Calculations on AcRh2Sn (R-3m) with r2SCAN yield a formation energy of -0.7 eV per atom.